Computed values

Ag2SnSe2S [#36] / HSE06+D3 / atomic volume 25.4 Å³/atom
sillenite-type Bi12AlO20, (110) face / r2SCAN meta-GGA / work function 5.25 eV
Ti3MoRe2 [Cmmm], (101) surface / r2SCAN meta-GGA / specific surface energy 2.83 J/m2
intermetallic Zr4Ni3Ir [#25], neutral Ni vacancy (VNi), Ni-rich / r2SCAN meta-GGA / defect formation enthalpy ΔHf 1.64 eV